Calculated properties

## La5InAl2 (I4/mcm)
DFT-r2SCAN results
highest ν_NQR(Al): 0.386 MHz

## InN (0001)A (P6_3mc) with a MgCl2 (0001) (P-3m1) overlayer
r2SCAN+rVV10 results
interface dipole: 1.19 eV